DFT results

With MACE-MPA-0 (machine-learned potential), we obtain for MnFe2Pt2Co7 (space group Pmm2) (+1.5% shear strain between [100] and [010]) an energy relative to the unstrained cell of 0.968 meV/atom and a shear stress of 1.688 GPa.
Calculations on SiSn (space group Pmma) (-3% uniaxial strain along [010], other dimensions held) with GFN1-xTB (tight binding) yield an energy relative to the unstrained cell of 8.545 meV/atom and a uniaxial stress, positive in tension of -3.380 GPa.
With PBEsol, we obtain for cubic BaTiO3 (space group Pm-3m) (+0.75% biaxial strain in the (110) plane) an energy relative to the unstrained cell of 1.503 meV/atom and a mean in-plane stress, positive in tension of 2.765 GPa.
With MACE-MPA-0+D3(BJ) (machine-learned potential), we obtain for HfS₈Sn₂Ti (space group C2/m) (shear strain of +1.5% between the [100] and [010] directions) an energy relative to the unstrained cell of 0.458 meV/atom and a shear stress of 0.445 GPa.
With r2SCAN, we obtain for cubic Cs₃Sb (space group Fm3̄m) (under uniaxial strain of -1% in the [110] direction) an energy relative to the unstrained cell of 0.186 meV/atom and a uniaxial stress, positive in tension of -0.105 GPa.
Calculations on C₇Si₆Sn (space group R3m) (shear strain of +2.25% between the [0001] and [11̄00] directions) with PBE yield an energy relative to the unstrained cell of 2.386 meV/atom and a shear stress of 3.019 GPa.
Calculations on GeSi3 (space group R3m) (-1.2% uniaxial strain along [0001]) with PET-OMat-S (machine-learned potential) yield an energy relative to the unstrained cell of 1.543 meV/atom and a uniaxial stress, positive in tension of -1.956 GPa.
Calculations on Mn₂Ni₃Pt₃ (space group P4mm) (+3% strain along the [100] axis, no transverse cell relaxation) with MACE-MPA-0 (machine-learned potential) yield an energy relative to the unstrained cell of 10.74 meV/atom and a uniaxial stress, positive in tension of 8.201 GPa.
With RPBE+U, we obtain for CaO₆SrTi₂ (space group Cmmm) (under biaxial strain of +2% in the (001) plane) an energy relative to the unstrained cell of 7.879 meV/atom and a mean in-plane stress, positive in tension of 5.009 GPa.
With CHGNet 0.3.0 (machine-learned potential), we obtain for Mn4ZnO8 (space group C2/m) (+1.6% biaxial strain in the (001) plane) an energy relative to the unstrained cell of 3.684 meV/atom and a mean in-plane stress, positive in tension of 3.010 GPa.
With CHGNet 0.3.0 (machine-learned potential), we obtain for BaK₂Si₄ (space group Ima2) (+2.4% strain along the [010] axis, no transverse cell relaxation) (remark: doubtful: it relaxed to a cell whose proportions differ from the given one's by over 8%) an energy relative to the unstrained cell of 1.239 meV/atom and a uniaxial stress, positive in tension of 0.533 GPa.
With PET-OMat-S (machine-learned potential), we obtain for MnP-type NiSi (space group Pnma) ((001) plane strained biaxially by +1.6%, remaining dimensions unchanged) (remark: doubtful: it relaxed to a cell whose proportions differ from the given one's by over 8%) an energy relative to the unstrained cell of 7.127 meV/atom and a mean in-plane stress, positive in tension of 5.559 GPa.
With MACE-MPA-0 (machine-learned potential), we obtain for GeNi₂Si (space group Pmm2) (+3% strain along the [100] axis, no transverse cell relaxation) (remark: doubtful) an energy relative to the unstrained cell of 5.567 meV/atom and a uniaxial stress, positive in tension of 4.666 GPa.
With PET-OMat-S (machine-learned potential), we obtain for NbSi₆Ta₂ (space group C222) (under biaxial strain of +2% in the (001) plane) an energy relative to the unstrained cell of 12.32 meV/atom and a mean in-plane stress, positive in tension of 6.421 GPa.
With PBEsol, we obtain for As₃Ga₂In₂P (space group P3m1) (under biaxial strain of +3% in the (101̄0) plane) an energy relative to the unstrained cell of 16.34 meV/atom and a mean in-plane stress, positive in tension of 3.531 GPa.
Calculations on Cl₂CsRb (space group P3̄m1) (under biaxial strain of +3% in the (0001) plane) with vdW-DF-cx yield an energy relative to the unstrained cell of 5.455 meV/atom and a mean in-plane stress, positive in tension of 0.739 GPa.
With r2SCAN+D3(BJ), we obtain for O₄SiTi (space group P2) (under uniaxial strain of -1.5% in the [001] direction) an energy relative to the unstrained cell of 0.529 meV/atom and a uniaxial stress, positive in tension of -0.744 GPa.
Calculations on GaInN₂ (space group P4̄m2) (under uniaxial strain of +4.5% in the [001] direction) with PBEsol yield an energy relative to the unstrained cell of 10.78 meV/atom and a uniaxial stress, positive in tension of 6.250 GPa.
Calculations on Fe₇Ni (space group C2/m) (under uniaxial strain of +1.6% in the [100] direction) with EAM (force field) yield an energy relative to the unstrained cell of 2.941 meV/atom and a uniaxial stress, positive in tension of 4.920 GPa.
Calculations on In5P4As (space group Imm2) (-3% uniaxial strain along [010]) with PBE+D4 yield an energy relative to the unstrained cell of 6.446 meV/atom and a uniaxial stress, positive in tension of -2.613 GPa.
Calculations on Ca3Al2N4 (space group C2/c) (+2% uniaxial strain along [001], other dimensions held) with PET-OMat-S (machine-learned potential) yield an energy relative to the unstrained cell of 2.882 meV/atom and a uniaxial stress, positive in tension of 3.325 GPa.
Calculations on HgSTeZn (space group Pmm2) (shear strain of +3% between the [100] and [001] directions) with Stillinger-Weber (force field) yield an energy relative to the unstrained cell of 2.057 meV/atom and a shear stress of 0.831 GPa.
Calculations on N₂NbTa (space group Pm) (under biaxial strain of -2% in the (001) plane) with PET-OMAD-S (machine-learned potential) yield an energy relative to the unstrained cell of 18.68 meV/atom and a mean in-plane stress, positive in tension of -14.57 GPa.
Calculations on Li₂S₄SnZn (space group I4̄2m) (under uniaxial strain of -0.75% in the [100] direction) with LDA yield an energy relative to the unstrained cell of 0.102 meV/atom and a uniaxial stress, positive in tension of -0.217 GPa.
Calculations on AuIn₂SbSn₂ (space group R3m) ((0001) plane strained biaxially by +2.4%, remaining dimensions unchanged) with rev-vdW-DF2 (remark: doubtful) yield an energy relative to the unstrained cell of 8.225 meV/atom.
Calculations on CrN (space group I4/mmm) (-0.5% biaxial strain in the (001) plane) with SevenNet-l3i5 (machine-learned potential) yield an energy relative to the unstrained cell of 0.040 meV/atom and a mean in-plane stress, positive in tension of -0.201 GPa.
With SevenNet-l3i5 (machine-learned potential), we obtain for AlGaIn₂Mg₂O₈ (space group Pm) (under uniaxial strain of +1% in the [001] direction) an energy relative to the unstrained cell of 0.606 meV/atom and a uniaxial stress, positive in tension of 1.648 GPa.
With PBEsol, we obtain for HfO₄Zr (space group P4̄m2) (under biaxial strain of +1.5% in the (100) plane) an energy relative to the unstrained cell of 4.273 meV/atom and a mean in-plane stress, positive in tension of 4.010 GPa.
With GFN1-xTB (tight binding), we obtain for Al₃As₂P (space group I4̄m2) (under uniaxial strain of -0.75% in the [100] direction) an energy relative to the unstrained cell of 0.336 meV/atom and a uniaxial stress, positive in tension of -0.674 GPa.
Calculations on BaBiLi (space group P6̄2m) (under uniaxial strain of -1% in the [0001] direction) with SevenNet-0 (machine-learned potential) yield an energy relative to the unstrained cell of 0.331 meV/atom and a uniaxial stress, positive in tension of -0.291 GPa.
Calculations on CrFeO₃ (space group R3̄) (under uniaxial strain of -2.4% in the [0001] direction) with MACE-MPA-0 (machine-learned potential) yield an energy relative to the unstrained cell of 2.654 meV/atom and a uniaxial stress, positive in tension of -3.414 GPa.
Calculations on wurtzite AlP (under uniaxial strain of +1% in the [11̄00] direction) with PET-OMAD-S (machine-learned potential) yield an energy relative to the unstrained cell of 0.747 meV/atom and a uniaxial stress, positive in tension of 1.147 GPa.